## La₈Sb₂Se₅S (Fmmm, orthorhombic), close pair
DFT-PBEsol results
DOS within ~0.4 eV of E_F: 0.565 states/eV per atom
pair interaction energy (negative = attractive): -0.016 eV

## La₂Rh₄AgAs₃ (P-4m2, tetragonal)
WC results
DOS within ~0.4 eV of E_F: 0.581 states/eV per atom

## LuMoO4 (C2/c), La substituting for Lu, 1 in 4
DFT-r2SCAN results
DOS within ~0.4 eV of E_F: 0.182 states/eV per atom
electron spin polarization in an energy window around E_F: 98.10 %
net spin magnetization integrated over the cell: 4 μ_B
largest local spin magnetic moment μ_spin: 0.467 μ_B

## Pt₃SeTe₅ (P31m, trigonal), neutral vacancy on the Te sublattice (V_Te) (site 2 of 2), 27-atom cell
DFT-HSE06 results
DOS within ~0.4 eV of E_F: 0.263 states/eV per atom